First-principles data

ScIrGa (Pnma, orthorhombic), germanium substituting for gallium (Ge_Ga), 1 out of 8 by r2SCAN → ΔE_sub -0.08 eV
AgCu4Zn8 (C2/m, monoclinic), indium substituting for zinc (In_Zn) (12-fold site), 1 out of 16 by r2SCAN (remark: doubtful) → ΔE_sub 0.46 eV